Calculated properties

At the optB88-vdW level, a Ga_{Si} center in Ge5Si [Cm] (+1.5% biaxial strain in the (11-20) plane (cubic {110}), 11.1% Ga substitution) shows a calculated E_LUMO − E_HOMO of 0.000 eV.